First-principles data

| compound | system | theory | remark | result |
|---|---|---|---|---|
| CCN_ad → CN_ad + C_ad step on the Si-terminated PtSi(011) slab (bulk cell with b < a < c) | - | rev-vdW-DF2 | not checked against measurements | reaction energy at infinite separation of the adsorbed species 0.99 eV |
| clean (0001) facet of Ru | reaction Ru(tmm)(CO)3 → Ru(tmm)(CO)3* (between the inhibitors; Ru(tmm)(CO)3 = tricarbonyl(trimethylenemethane)ruthenium) at a full inhibitor layer of isopropanol (bound by iPrOH → C3H7O* + ½ H2; 3.8 per nm²), 1.57 nm² cell | r2SCAN+rVV10 | not checked against measurements; other bonds change too | ΔE_rxn (separated reactants → adsorbed products) -2.31 eV |
| a-Al2O3 (7.2 OH/nm²) | reaction O-H* + GeH4 → O-GeH3* + H2, 1.11 nm² cell | optB88-vdW//r2SCAN+rVV10 | not checked against measurements; one patch of a glass that a learned potential made; other bonds change too; the slab has a lower form | ΔE_rxn (separated reactants → adsorbed products) -0.38 eV; reaction energy including product desorption, relative to the separated reactants -0.29 eV; energy required to desorb the gaseous product 0.09 eV |
| 7 at.% F-doped silica glass (SiOF) modeled as Si36F8O68 | reaction Si-O + H2O → Si-OH + H-O of one molecule with one Si-O bond, lowest found in a search over such bonds | r2SCAN on r2SCAN+rVV10 geometries | the same calculation in r2SCAN+rVV10 missed its lab check on reaction energies; the glass is a bond-switching model | reaction energy relative to the gas-phase molecule and the pristine glass (negative = exothermic) -0.28 eV |
| amorphous MoO3 with an OH density of 4.1 nm⁻², as a model of native Mo oxide | reaction [C4H9O3P]H* + MoO2Cl2 → [C4H9O3P]MoO2Cl* + HCl at a full inhibitor layer of butylphosphonic acid (bound by BuPO3H2 + OH* → PC4H10O3* + H2O; 3.4 per nm²), less one molecule per cell,, 1.46 nm² cell | HSE06-D3(BJ)//r2SCAN+rVV10 | not checked against measurements; a structure isn't fully relaxed; one patch of a glass that a learned potential made; the reference layer relaxed to a lower form | reaction energy including product desorption, relative to the separated reactants -0.29 eV |
| clean (-111) face of ZrO2 in the monoclinic phase | etch step F2(g) → F (on 1 O and 1 Zr) + F (on 1 Zr) (F2 breaking its F-F bond), 1.33 nm² cell | RPBE//r2SCAN+rVV10 | not checked against measurements | reaction energy from separated reactants to product -1.76 eV |
| stepped (0001) surface of 4H-SiC (bilayer step height), all other surface sites capped by H | reaction Cl* + H* → HCl(g) (recombinative desorption) at two neighbouring atoms of a step's edge (C-Cl and C-H), 2.62 nm² cell | RPBE//r2SCAN+rVV10 | not checked against measurements | reaction energy including product desorption 2.44 eV |
| clean (111) facet of Cu | reaction [C5H7O2]* + AlMe2(OiPr) → Me* + [C5H7O2]AlMe(OiPr)* (AlMe2(OiPr) = isopropoxodimethylaluminium) at a full inhibitor layer of acetylacetone (enol) (bound by Hacac → C5H7O2* + ½ H2; 2.7 per nm²), 1.48 nm² cell | r2SCAN+rVV10 | not checked against measurements; a product has no bond to the surface, and might desorb | ΔE_rxn (separated reactants → adsorbed products) -2.42 eV |
| pristine (100) surface of TiN | reaction GaMe3 → GaMe2* + Me* (GaMe3 = trimethylgallium), 1.16 nm² cell | rev-vdW-DF2//r2SCAN+rVV10 | not checked against measurements | ΔE_rxn (separated reactants → adsorbed products) -0.52 eV |
| dissociation of adsorbed SiCl2SiCl3 into adsorbed SiCl3 and SiCl2 on Si-terminated ZrSi2(021) (lattice parameters c < a < b) | - | optB88-vdW//rev-vdW-DF2 | not checked against measurements | reaction energy at infinite separation of the adsorbed species -0.69 eV |
| amorphous Si3N4 film surface with NH2 and NH site densities of 4.3 and 4.3 nm⁻², respectively | reaction Mo(cht)(CO)3 → Mo(cht)(CO)2* + CO (Mo(cht)(CO)3 = tricarbonyl(cycloheptatriene)molybdenum) at a full inhibitor layer of acetylacetone (enol) (bound by Hacac + NH2* → C5H7O2* + NH3; 3.4 per nm²), less one molecule per cell,, 1.16 nm² cell | ωB97M-V//r2SCAN+rVV10 | not checked against measurements; its edge-sharing tetrahedra may be unusually reactive; one patch of a glass that a learned potential made; the separated products may be too high; the slab has a lower form | reaction energy including product desorption, relative to the separated reactants 1.42 eV |
| bare Mo(110) | reaction [C6H6N]* + MoOCl4 → Cl* + [C6H6N]MoOCl3* at a full inhibitor layer of aniline (bound by aniline → C6H6N* + ½ H2; 2.6 per nm²), 1.54 nm² cell | rev-vdW-DF2//r2SCAN+rVV10 | not checked against measurements | ΔE_rxn (separated reactants → adsorbed products) -1.18 eV |
| CH3C(O)CHC(CH2)O ligand loss from adsorbed Ni(CH3C(O)CHC(CH2)O)(acac) giving surface-bound Ni(acac) and CH3C(O)CHC(CH2)O species on NiSi(111) (Ni/Si-terminated) | acac: acetylacetonate | RPBE//rev-vdW-DF2 | this method puts whole depositions too far uphill; close to its periodic image, so may depend on the cell's size | reaction energy at infinite separation of the adsorbed species -0.93 eV |
| reaction Rh(CH2CCH2)* → Rh* + CH2CCH2* on Si-terminated MnP-type RhSi(011) (axes b < a < c) | - | r2SCAN+rVV10//rev-vdW-DF2 | this method puts whole depositions too far uphill | reaction energy at infinite separation of the adsorbed species 0.58 eV |
| formation of Mo* and cyclo[CCHCHCHCHCH]* from Mo(cyclo[CCHCHCHCHCH])* on the Mo3Si(110) surface terminated by Si atoms | - | rev-vdW-DF2 | this method puts whole depositions too far uphill | reaction energy at infinite separation of the adsorbed species 1.49 eV |
| SiI2CH2CHCH2(ads) → SiICH2CHCH2(ads) + I(ads) on Ni-terminated δ-Ni2Si(100) (axes b < a < c) | - | optB88-vdW//rev-vdW-DF2 | not checked against measurements | reaction energy at infinite separation of the adsorbed species -0.28 eV |
| SiH* → H* + Si* on Ni(111) | - | r2SCAN+rVV10//rev-vdW-DF2 | not checked against measurements | reaction energy at infinite separation of the adsorbed species -0.13 eV |
| AlH3Br* + TiBr3* -> TiHBr3* + AlH2Br* on γ-TiAl(110) with Al termination | - | optB88-vdW//rev-vdW-DF2 | this method puts whole depositions too far uphill; a bond is so stretched that an adsorbate may be little more than its pieces | reaction energy at infinite separation of the adsorbed species -0.24 eV |
| reaction Rh(Me-amd)* + O* → Rh(CH3NC(CH3)NCH2)* + OH* on Rh(111) | Me-amd: N,N'-dimethylacetamidinate | optB88-vdW//rev-vdW-DF2 | this method puts whole depositions too far uphill | reaction energy at infinite separation of the adsorbed species 0.06 eV |
| otherwise clean Si(001)-2×1, strained by +1.5% in its plane | reaction H* + H* → H2(g) (recombinative desorption) at the two atoms of one dimer (Si-H and Si-H), 2.44 nm² cell | HSE06-D3(BJ)//r2SCAN+rVV10 | not checked against measurements | reaction energy including product desorption 2.08 eV; reaction energy ΔE before by-product desorption, products adsorbed 1.99 eV; energy of desorption of the gaseous product 0.09 eV |
| the reaction CH3N(C)CH* → CH3NC* + CH* on W(110) | - | optB88-vdW//rev-vdW-DF2 | not checked against measurements | reaction energy at infinite separation of the adsorbed species -1.38 eV |
| the reaction CH3Cl* → CH3* + Cl* on Al/Ni-terminated NiAl(110) | - | r2SCAN+rVV10//rev-vdW-DF2 | not checked against measurements | reaction energy at infinite separation of the adsorbed species -1.11 eV |
| the reaction Co(CH3N(CH3)CH2CHN(CH3)CH3)Cl* → Co(CH3N(CH3)CH2CHN(CH3)CH3)* + Cl* on Co(0001) | - | optB88-vdW//rev-vdW-DF2 | this method puts whole depositions too far uphill | reaction energy at infinite separation of the adsorbed species -0.19 eV |
| reaction Mo((CH3)3CN)2(N(CH3)2)(NH)* → Mo((CH3)3CN)2(NH)* + N(CH3)2* on Mo/N-terminated β-Mo2N(001) | - | r2SCAN+rVV10//rev-vdW-DF2 | this method puts whole depositions too far uphill; the program warned about an electronic state | reaction energy at infinite separation of the adsorbed species 0.31 eV |
| reaction Al(C2H5)2(acac)* → Al(C2H5)(acac)* + C2H5* on Al-terminated RuAl(100) | acac: acetylacetonate | optB88-vdW//rev-vdW-DF2 | this method puts whole depositions too far uphill | reaction energy at infinite separation of the adsorbed species -0.10 eV |
| AlI(ad) + H(ad) → Al(ad) + HI(ad) on Al/Ir-terminated IrAl(110) | - | RPBE//rev-vdW-DF2 | this method puts whole depositions too far uphill | reaction energy at infinite separation of the adsorbed species 2.34 eV |
| clean AlAs (110) facet | reaction Si (adatom) + Al (top layer) → Si (top layer) + Al (adatom) (an adatom's exchange into the top layer), 1.36 nm² cell | HSE06-D3(BJ)//r2SCAN+rVV10 | not checked against measurements | reaction energy ΔE -0.01 eV |
| H-transfer step from adsorbed SiH2F to the Ir(211) surface, SiH2F* → SiHF* + H* | - | optB88-vdW//rev-vdW-DF2 | not checked against measurements; a pose with a barely broken bond is lower | reaction energy at infinite separation of the adsorbed species -1.31 eV |
| step Al(C2H5)3Cl* + Cu* → Al(C2H5)2Cl* + Cu(C2H5)* on the Al-terminated (001) facet of the θ phase of CuAl2 | - | rev-vdW-DF2 | this method puts whole depositions too far uphill; the surface itself rearranges | reaction energy at infinite separation of the adsorbed species -0.39 eV |
| CH3CH* → CH3* + CH* on Si-terminated C54-TiSi2(111) | - | RPBE//rev-vdW-DF2 | not checked against measurements | reaction energy at infinite separation of the adsorbed species -0.02 eV |
| CH3CH2CHC* → CH3CHCHC* + H* on the Al-terminated Al3Ti(110) surface | - | RPBE//rev-vdW-DF2 | not checked against measurements | reaction energy at infinite separation of the adsorbed species 0.49 eV |
| a-SiO2 (4.1 OH/nm²) | reaction O-H* + SiMe3(NHSiMe3) → O-SiMe3* + SiMe3(NH2) (SiMe3(NHSiMe3) = hexamethyldisilazane), 1.45 nm² cell | optB88-vdW//r2SCAN+rVV10 | not checked against measurements; one patch of a glass that a learned potential made; the reference surface relaxed to a lower form; the slab has a lower form | ΔE_rxn (separated reactants → adsorbed products) -1.69 eV; reaction energy including product desorption, relative to the separated reactants -0.82 eV; energy required to desorb the gaseous product 0.87 eV |